Calculated properties

* Ge(110):H, reaction Si2H6(g) + H* → SiH3* + SiH4(g) (exchange with a surface group; the molecule's Si atom gives one of its own H atoms to the leaving group, and takes the surface's) at a surface Ge atom, 1.36 nm² surface cell: transition-state theory on r2SCAN+rVV10 (remark: not checked against measurements) log10 of the rate of crossing the barrier in s⁻¹ (from the gas at 1 Torr, per free site, 300 °C) -10.4, log10 of the rate of crossing the barrier in s⁻¹ (from the gas at 1 Torr, per free site, 400 °C) -8.4, log10 of the rate of crossing the barrier in s⁻¹ (from the gas at 1 Torr, per free site, 500 °C) -6.9, log10 of the rate constant of crossing the barrier in s⁻¹ (from the adsorbed state, 300 °C) -2.0, log10 of the rate constant of crossing the barrier in s⁻¹ (from the adsorbed state, 400 °C) 0.2, log10 of the rate constant of crossing the barrier in s⁻¹ (from the adsorbed state, 500 °C) 1.8
* silicon (100) surface in the 2×1 reconstruction with one hydrogen atom at each end of every dimer, etch step (*Si)2(*SiH)SnF + HF(g) → (*Si)(*SiH)SnF2 + *SiH (HF breaking the Sn-Si back bond; Sn in place of the reacting Si atom), 1.18 nm² surface cell: transition-state theory on rev-vdW-DF2//r2SCAN+rVV10 (remark: r2SCAN+rVV10 missed its lab check on barriers) log10 of the rate of crossing the barrier in s⁻¹ (from the gas at 1 Torr, per free site, 25 °C) -10.9, log10 of the rate of crossing the barrier in s⁻¹ (from the gas at 1 Torr, per free site, 250 °C) -4.9, log10 of the rate of crossing the barrier in s⁻¹ (from the gas at 1 Torr, per free site, 600 °C) -1.6, log10 of the rate constant of crossing the barrier in s⁻¹ (from the adsorbed state, 25 °C) -10.1, log10 of the rate constant of crossing the barrier in s⁻¹ (from the adsorbed state, 250 °C) -0.2, log10 of the rate constant of crossing the barrier in s⁻¹ (from the adsorbed state, 600 °C) 5.1
* α-cristobalite SiO2 cut along the (101) plane and hydroxylated to 4.9 Q³ Si–OH groups per nm², etch step (*O)3SiH + HCl(g) → (*O)2SiHCl + *OH (HCl breaking the Si-O back bond), 1.63 nm² surface cell: transition-state theory on rev-vdW-DF2//r2SCAN+rVV10 (remark: r2SCAN+rVV10 missed its lab check on barriers) log10 of the rate of crossing the barrier in s⁻¹ (from the gas at 1 Torr, per free site, 25 °C) -15.9, log10 of the rate of crossing the barrier in s⁻¹ (from the gas at 1 Torr, per free site, 250 °C) -8.1, log10 of the rate of crossing the barrier in s⁻¹ (from the gas at 1 Torr, per free site, 600 °C) -3.8, log10 of the rate constant of crossing the barrier in s⁻¹ (from the adsorbed state, 25 °C) -13.4, log10 of the rate constant of crossing the barrier in s⁻¹ (from the adsorbed state, 250 °C) -2.5, log10 of the rate constant of crossing the barrier in s⁻¹ (from the adsorbed state, 600 °C) 3.3
* clean Ge(001)-2×1, reaction GeH4(g) → GeH3* + H* (dissociative adsorption; GeH3 goes to the Ge atom and H to the Si atom) at the two atoms of one dimer (bare Ge and bare Si), 2.56 nm² cell: transition-state theory on RPBE//r2SCAN+rVV10 (remark: r2SCAN+rVV10 missed its lab check on barriers) log10 of the rate of crossing the barrier in s⁻¹ (from the gas at 1 Torr, per free site, 300 °C) -2.0, log10 of the rate of crossing the barrier in s⁻¹ (from the gas at 1 Torr, per free site, 400 °C) -1.2, log10 of the rate of crossing the barrier in s⁻¹ (from the gas at 1 Torr, per free site, 500 °C) -0.7
* a-HfO2 surface, F surface density 6.7 nm⁻², ligand transfer F* + SiHCl(CH3)2 → Cl* + SiHF(CH3)2, which hands Cl to a top Hf atom (originally bonded to 5 F and 1 O), 1.19 nm² surface cell: transition-state theory on rev-vdW-DF2//r2SCAN+rVV10 (remark: r2SCAN+rVV10 missed its lab check on barriers; a higher saddle may lie on the way; one patch of a glass that a learned potential made; the barrier may be largely the molecule's release from another site; the surface is metastable, as it has a lower form) log10 of the rate of crossing the barrier in s⁻¹ (from the gas at 1 Torr, per free site, 150 °C) -2.6, log10 of the rate of crossing the barrier in s⁻¹ (from the gas at 1 Torr, per free site, 250 °C) -2.0, log10 of the rate of crossing the barrier in s⁻¹ (from the gas at 1 Torr, per free site, 350 °C) -1.6, log10 of the rate constant of crossing the barrier in s⁻¹ (from the adsorbed state, 150 °C) 0.0, log10 of the rate constant of crossing the barrier in s⁻¹ (from the adsorbed state, 250 °C) 2.3, log10 of the rate constant of crossing the barrier in s⁻¹ (from the adsorbed state, 350 °C) 3.9
* β-Si3N4(0001) with surface group densities of 6.0 nm⁻² for OH and 6.0 nm⁻² for NH, etch step (*N)2(*NH)SiF + HF(g) → (*N)(*NH)SiF2 + *NH (HF breaking the Si-N back bond (to *N)), 1.50 nm² surface cell: transition-state theory on r2SCAN+rVV10 (remark: this method missed its lab check on barriers; the saddle may be that of another motion; the surface is metastable, as it has a lower form) log10 of the rate of crossing the barrier in s⁻¹ (from the gas at 1 Torr, per free site, 25 °C) -10.2, log10 of the rate of crossing the barrier in s⁻¹ (from the gas at 1 Torr, per free site, 250 °C) -5.1, log10 of the rate of crossing the barrier in s⁻¹ (from the gas at 1 Torr, per free site, 600 °C) -2.3, log10 of the rate constant of crossing the barrier in s⁻¹ (from the adsorbed state, 25 °C) -9.0, log10 of the rate constant of crossing the barrier in s⁻¹ (from the adsorbed state, 250 °C) -0.2, log10 of the rate constant of crossing the barrier in s⁻¹ (from the adsorbed state, 600 °C) 4.5
* 4H-SiC(000-1) with hydrogen surface termination, reaction SiH4(g) + H* → SiH3* + H2(g) (exchange with a surface group; the molecule's Si atom gives one of its own H atoms to the leaving group, and takes the surface's) at a surface C atom, 0.98 nm² supercell: transition-state theory on HSE06-D3(BJ)//r2SCAN+rVV10 with a ωB97M-V cluster correction (remark: not checked against measurements; a higher saddle may lie on the way; an unconfirmed saddle) log10 of the rate of crossing the barrier in s⁻¹ (from the gas at 1 Torr, per free site, 1100 °C) -1.7, log10 of the rate of crossing the barrier in s⁻¹ (from the gas at 1 Torr, per free site, 1350 °C) 0.0, log10 of the rate of crossing the barrier in s⁻¹ (from the gas at 1 Torr, per free site, 1600 °C) 1.3
* hydroxylated monoclinic ZrO2(-111), with 4.5 bridging OH per nm², reaction O-Zr(C5H5)(NMe2)2* + H2O → O-Zr(C5H5)(NMe2)(OH)* + HNMe2 (co-reactant's ligand exchange; following O-H* + ZrCp(NMe2)3 → O-Zr(C5H5)(NMe2)2* + HNMe2; the grafted Zr is bonded to two O of the surface), 1.33 nm² cell: transition-state theory on rev-vdW-DF2//r2SCAN+rVV10 (remark: r2SCAN+rVV10 missed its lab check on barriers; a higher saddle may lie on the way; the barrier may be largely the molecule's release from another site) log10 of the rate of crossing the barrier in s⁻¹ (from the gas at 1 Torr, per free site, 200 °C) -4.8, log10 of the rate of crossing the barrier in s⁻¹ (from the gas at 1 Torr, per free site, 300 °C) -3.7, log10 of the rate of crossing the barrier in s⁻¹ (from the gas at 1 Torr, per free site, 400 °C) -2.9, log10 of the rate constant of crossing the barrier in s⁻¹ (from the adsorbed state, 100 °C) -8.4, log10 of the rate constant of crossing the barrier in s⁻¹ (from the adsorbed state, 200 °C) -4.0, log10 of the rate constant of crossing the barrier in s⁻¹ (from the adsorbed state, 300 °C) -1.1